At the DFT-r2SCAN level, AgPt3F18 in R-3 shows a formation energy of -1.32 eV/atom.

At the r2SCAN+rVV10 level, HfTe₈Cl₆ in No. 2 shows a formation energy of -0.87 eV/atom.

According to r2SCAN+rVV10, dibismuth tritelluride in No. 70 has a formation energy of -0.24 eV/atom. Experimentally, Bi2Te3 (R-3m) has a formation enthalpy of -77.4 kJ/mol (298 K).

According to DFT-r2SCAN, ZnIn₄As₄Te in No. 82 has a formation energy of -0.40 eV/atom.